r2SCAN run on O at the Σ5 (210)[001] symmetric tilt grain boundary in fcc Rh, interstitial, 6.19 solute atoms per nm² finished: shortest O-Rh contact = 1.98 Å, net Bader charge of the O solute atom = -0.88 e, solute-induced expansion normal to the boundary (relative to the clean boundary) = 0.22 Å